| Crystal | System | Method | Remark | Result |
|---|---|---|---|---|
| non-crystalline In–Ga–Zn oxide with [In]:[Ga]:[Zn] = 2:1:2 | O atom (bonded to 1 In and 2 Ga; 2.43 Å from the defect) at interstitial H (charge -1; as H on metal; nearest metals In at 1.8 Å, In at 2.0 Å, In at 3.0 Å, Ga at 3.0 Å and Zn at 3.2 Å) | LAK on r2SCAN geometries | such values missed their lab check; a learned potential made the glass; usually not the lowest form at this charge | electric quadrupole coupling constant C_Q of the O-17 nucleus -3.17 MHz |
| a-InGaZnO4 obtained at a quenching rate of 3 K ps⁻¹ | O atom (bonded to 1 In and 2 Ga; 3.10 Å from the defect) at an O vacancy (charge +2; the missing O was bonded to 1 In, 1 Ga and 1 Zn; nearest metals Zn at 2.3 Å, Zn at 2.8 Å, Ga at 3.0 Å, Ga at 3.0 Å and In at 3.2 Å) | HSE06 on r2SCAN geometries | such values missed their lab check; a learned potential made the glass | electric quadrupole coupling constant C_Q of the O-17 nucleus 5.44 MHz |
| non-crystalline In–Ga–Zn oxide with [In]:[Ga]:[Zn] = 2:2:1 | O atom (bonded to 1 In and 2 Ga; 3.81 Å from the defect) at interstitial H (charge +1; as a hydroxyl; nearest metals Ga at 2.4 Å, In at 2.5 Å, Ga at 2.5 Å, Zn at 2.6 Å and Ga at 2.9 Å) | LAK on r2SCAN geometries | such values missed their lab check; a learned potential made the glass | electric quadrupole coupling constant C_Q of the O-17 nucleus 3.68 MHz |
| amorphous form of Ga2O3 | O atom (bonded to 3 Ga at 1.83 to 2.02 Å), defect-free quenched configuration #1 | LAK on r2SCAN geometries | such values missed their lab check; a learned potential made the glass | electric quadrupole coupling constant C_Q of the O-17 nucleus 4.61 MHz |
| non-crystalline In–Ga–Zn oxide with [In]:[Ga]:[Zn] = 1:1:4 | O atom (bonded to 1 In, 1 Ga and 2 Zn; 2.82 Å from the defect) at an O vacancy (charge +2; the missing O was bonded to 1 In, 1 Ga and 1 Zn; nearest metals In at 2.2 Å, Zn at 2.3 Å, Ga at 2.8 Å, Zn at 3.1 Å and Zn at 3.4 Å) | HSE06 on r2SCAN geometries | such values missed their lab check; a learned potential made the glass | electric quadrupole coupling constant C_Q of the O-17 nucleus 3.32 MHz |
| a-In-Ga-O (cation ratio In:Ga = 1:5) | O atom (bonded to 1 In and 2 Ga; 2.14 Å from the defect) at an O vacancy (charge +2; the missing O was bonded to 3 Ga; nearest metals Ga at 2.0 Å, Ga at 2.1 Å, Ga at 2.5 Å, In at 3.0 Å and Ga at 3.3 Å) | DFT (r2SCAN) | such values missed their lab check; a learned potential made the glass | electric quadrupole coupling constant C_Q of the O-17 nucleus 5.76 MHz; quadrupolar asymmetry 0.57 |
| non-crystalline In–Ga–Zn oxide with [In]:[Ga]:[Zn] = 5:1:3 | O atom (bonded to 4 In; 3.02 Å from the defect) at interstitial H (charge +1; as a hydroxyl; nearest metals Zn at 2.3 Å, In at 2.6 Å, In at 2.7 Å, In at 2.7 Å and Zn at 3.0 Å) | LAK on r2SCAN geometries | such values missed their lab check; a learned potential made the glass | electric quadrupole coupling constant C_Q of the O-17 nucleus 1.92 MHz |
| amorphous In-Zn oxide (In:Zn = 5:1) | O atom (bonded to 4 In; 3.94 Å from the defect) at an O vacancy (charge 0; the missing O was bonded to 1 In and 2 Zn; nearest metals In at 1.7 Å, Zn at 1.7 Å, Zn at 2.6 Å, In at 3.5 Å and In at 3.6 Å) | HSE06 on r2SCAN geometries | such values missed their lab check; a learned potential made the glass; the sign means little, as η is near 1 | electric quadrupole coupling constant C_Q of the O-17 nucleus -2.28 MHz |
| non-crystalline In–Ga–Zn oxide with [In]:[Ga]:[Zn] = 4:2:3 | O atom (bonded to 2 In and 1 Ga; 2.60 Å from the defect) at interstitial H (charge +1; as a hydroxyl; nearest metals Zn at 2.4 Å, In at 2.4 Å, In at 2.7 Å, In at 2.8 Å and In at 3.0 Å) | HSE06 on r2SCAN geometries | such values missed their lab check; a learned potential made the glass | electric quadrupole coupling constant C_Q of the O-17 nucleus 4.17 MHz |
| a-In-Zn-O (cation ratio In:Zn = 1:3) | O atom (bonded to 1 In and 3 Zn; 3.95 Å from the defect) at interstitial H (charge +1; as a hydroxyl; nearest metals Zn at 2.4 Å, Zn at 2.5 Å, Zn at 2.5 Å, Zn at 2.5 Å and In at 2.6 Å) | HSE06 on r2SCAN geometries | such values missed their lab check; a learned potential made the glass | electric quadrupole coupling constant C_Q of the O-17 nucleus 1.77 MHz |
| non-crystalline In–Ga–Zn oxide with [In]:[Ga]:[Zn] = 3:2:1 | O atom (bonded to 2 In, 1 Ga and 1 Zn; 3.70 Å from the defect) at interstitial H (charge -1; as a hydroxyl; nearest metals Zn at 2.3 Å, In at 2.5 Å, Ga at 2.6 Å, In at 2.8 Å and In at 3.4 Å) | DFT (r2SCAN) | such values missed their lab check; a learned potential made the glass; it may ionize in a larger cell; metals trap two of the electrons, and in HSE06 such forms are almost never as stable as charge +1; the sign means little, as η is near 1 | electric quadrupole coupling constant C_Q of the O-17 nucleus 2.43 MHz; quadrupolar asymmetry 0.97 |
| non-crystalline In–Ga–Zn oxide with [In]:[Ga]:[Zn] = 2:1:1 | O atom (bonded to 2 In and 1 Ga; 3.34 Å from the defect) at an O vacancy (charge 0; the missing O was bonded to 2 In and 1 Ga; nearest metals In at 1.6 Å, In at 1.8 Å, In at 2.7 Å, Ga at 2.8 Å and Ga at 3.4 Å) | LAK on r2SCAN geometries | such values missed their lab check; a learned potential made the glass | electric quadrupole coupling constant C_Q of the O-17 nucleus 5.63 MHz |
| non-crystalline In–Ga–Zn oxide with [In]:[Ga]:[Zn] = 5:1:6 | O atom (bonded to 2 In and 2 Zn; 3.27 Å from the defect) at interstitial H (charge -1; as H on metal; nearest metals In at 1.9 Å, Zn at 1.9 Å, Zn at 3.0 Å, In at 3.1 Å and In at 3.3 Å) | DFT (r2SCAN) | such values missed their lab check; a learned potential made the glass; usually not the lowest form at this charge | electric quadrupole coupling constant C_Q of the O-17 nucleus 2.50 MHz; quadrupolar asymmetry 0.40 |
| non-crystalline In–Ga–Zn oxide with [In]:[Ga]:[Zn] = 1:2:1 | O atom (bonded to 3 In and 1 Zn at 1.92 to 2.39 Å), defect-free quenched configuration #3 | r2SCAN with semicore states | such values missed their lab check; a learned potential made the glass; the sign means little, as η is near 1 | electric quadrupole coupling constant C_Q of the O-17 nucleus 1.89 MHz |
| a-In-Ga-O (cation ratio In:Ga = 1:1) | O atom (neighbours Ga at 1.90 Å (which has 4 O), Ga at 2.01 Å (5 O), Ga at 2.08 Å (6 O), In at 2.25 Å (6 O); 3.87 Å from the defect) at interstitial H (charge -1; as H on metal; nearest metals In at 1.9 Å, In at 2.3 Å, In at 2.7 Å, In at 3.2 Å and Ga at 3.4 Å) | DFT (r2SCAN) | such values missed their lab check; a learned potential made the glass; usually not the lowest form at this charge; the sign means little, as η is near 1 | electric quadrupole coupling constant C_Q of the O-17 nucleus 2.78 MHz; quadrupolar asymmetry 0.93 |
| amorphous In-Ga-Zn oxide (In:Ga:Zn = 2:1:3) | O atom (bonded to 2 In and 2 Zn; to 1 In and 2 Zn without the defect; 3.07 Å from the defect) at interstitial H (charge -1; as H on metal; nearest metals Zn at 1.6 Å, Zn at 1.7 Å, In at 2.9 Å, In at 3.1 Å and Zn at 3.3 Å) | DFT (r2SCAN) | such values missed their lab check; a learned potential made the glass; usually not the lowest form at this charge | electric quadrupole coupling constant C_Q of the O-17 nucleus -2.59 MHz; quadrupolar asymmetry 0.53 |
| amorphous In-Ga oxide (In:Ga = 2:1) | O atom (bonded to 1 In and 2 Ga; 2.83 Å from the defect) at an O vacancy holding one H (charge +1; as H on metal; the missing O was bonded to 3 In and 1 Ga; nearest metals In at 2.1 Å, Ga at 2.1 Å, In at 2.4 Å, In at 2.6 Å and In at 3.3 Å) | LAK on r2SCAN geometries | such values missed their lab check; a learned potential made the glass | electric quadrupole coupling constant C_Q of the O-17 nucleus 5.64 MHz |
| amorphous In-Ga oxide (In:Ga = 3:1) | O atom (bonded to 4 In; 2.58 Å from the defect) at interstitial H (charge +1; as a hydroxyl; nearest metals Ga at 2.4 Å, In at 2.5 Å, Ga at 2.5 Å, In at 2.5 Å and In at 2.6 Å) | HSE06 on r2SCAN geometries | such values missed their lab check; a learned potential made the glass; the structure isn't a minimum in HSE06 | electric quadrupole coupling constant C_Q of the O-17 nucleus -2.74 MHz |
| non-crystalline In–Ga–Zn oxide with [In]:[Ga]:[Zn] = 2:3:1 | O atom (bonded to 1 In, 1 Ga and 1 Zn; 3.52 Å from the defect) at an O vacancy (charge 0; the missing O was bonded to 2 In, 1 Ga and 1 Zn; nearest metals Ga at 1.6 Å, In at 1.7 Å, Zn at 2.1 Å, In at 2.5 Å and In at 3.5 Å) | HSE06 on r2SCAN geometries | such values missed their lab check; a learned potential made the glass | electric quadrupole coupling constant C_Q of the O-17 nucleus 5.17 MHz |
| non-crystalline In–Ga–Zn oxide with [In]:[Ga]:[Zn] = 1:3:6 | O atom (bonded to 4 Zn; 3.02 Å from the defect) at an O vacancy holding one H (charge -1; as H on metal; the missing O was bonded to 1 In, 1 Ga and 2 Zn; nearest metals Ga at 1.9 Å, Zn at 2.0 Å, Zn at 2.3 Å, In at 2.9 Å and Zn at 3.5 Å) | LAK on r2SCAN geometries | such values missed their lab check; a learned potential made the glass; it may ionize in a larger cell; metals trap two of the electrons, and in HSE06 such forms are almost never as stable as charge +1 | electric quadrupole coupling constant C_Q of the O-17 nucleus 1.48 MHz |
| amorphous form of In2O3 | O atom (bonded to 3 In; 3.96 Å from the defect) at interstitial H (charge -1; as a hydroxyl; nearest metals In at 2.3 Å, In at 2.6 Å, In at 2.7 Å, In at 2.8 Å and In at 3.0 Å) | HSE06 on r2SCAN geometries | such values missed their lab check; a learned potential made the glass; it may ionize in a larger cell; metals trap two of the electrons, and in HSE06 such forms are almost never as stable as charge +1; includes a lasting rearrangement of the glass | electric quadrupole coupling constant C_Q of the O-17 nucleus -3.47 MHz |
| non-crystalline In–Ga–Zn oxide with [In]:[Ga]:[Zn] = 10:1:1 | O atom (bonded to 4 In; 2.93 Å from the defect) at interstitial H (charge -1; as a hydroxyl; nearest metals Zn at 2.3 Å, Ga at 2.4 Å, In at 2.6 Å, In at 2.6 Å and In at 2.9 Å) | LAK on r2SCAN geometries | such values missed their lab check; a learned potential made the glass; it may ionize in a larger cell; metals trap two of the electrons, and in HSE06 such forms are almost never as stable as charge +1; includes a lasting rearrangement of the glass | electric quadrupole coupling constant C_Q of the O-17 nucleus -1.57 MHz |
| non-crystalline In–Ga–Zn oxide with [In]:[Ga]:[Zn] = 4:1:1 | O atom (bonded to 4 In; 3.64 Å from the defect) at interstitial H (charge -1; as H on metal; nearest metals Zn at 1.7 Å, In at 2.3 Å, In at 2.4 Å, In at 2.5 Å and In at 3.0 Å) | LAK on r2SCAN geometries | such values missed their lab check; a learned potential made the glass; usually not the lowest form at this charge; includes a lasting rearrangement of the glass | electric quadrupole coupling constant C_Q of the O-17 nucleus 2.91 MHz |
| amorphous In-Ga-Zn oxide (In:Ga:Zn = 1:3:2) | O atom (bonded to 1 In and 2 Ga; 3.11 Å from the defect) at an O vacancy (charge 0; the missing O was bonded to 2 Ga and 1 Zn; nearest metals Ga at 1.6 Å, Ga at 1.7 Å, Zn at 1.8 Å, Ga at 3.7 Å and Zn at 3.9 Å) | LAK on r2SCAN geometries | such values missed their lab check; a learned potential made the glass | electric quadrupole coupling constant C_Q of the O-17 nucleus 4.27 MHz |
| a-Ga-Zn-O (cation ratio Ga:Zn = 5:1) | O atom (bonded to 3 Ga; 2.99 Å from the defect) at an O vacancy holding one H (charge +1; as H on metal; the missing O was bonded to 3 Ga; nearest metals Ga at 1.8 Å, Ga at 2.0 Å, Ga at 2.0 Å, Zn at 3.2 Å and Ga at 3.4 Å) | DFT (r2SCAN) | such values missed their lab check; a learned potential made the glass; includes a lasting rearrangement of the glass | electric quadrupole coupling constant C_Q of the O-17 nucleus 2.73 MHz; quadrupolar asymmetry 0.61 |
| amorphous In-Ga-Zn oxide (In:Ga:Zn = 1:4:1) | O atom (bonded to 1 In and 2 Ga; 3.35 Å from the defect) at interstitial H (charge -1; as a hydroxyl; nearest metals Ga at 2.6 Å, In at 2.7 Å, In at 2.8 Å, In at 2.9 Å and Zn at 2.9 Å) | HSE06 on r2SCAN geometries | such values missed their lab check; a learned potential made the glass; metals trap two of the electrons, and in HSE06 such forms are almost never as stable as charge +1; includes a lasting rearrangement of the glass | electric quadrupole coupling constant C_Q of the O-17 nucleus 5.03 MHz |